Al3InN4 (P-43m) by PBE+D2 → energy of mixing from InN and AlN in the F-43m structure 67.18 meV/atom
AlIn3N4 (P-43m) by DFT (PBE) (remark: doubtful: it includes the strain energy of another functional's geometry) → energy of mixing from InN and AlN in the F-43m structure 42.10 meV/atom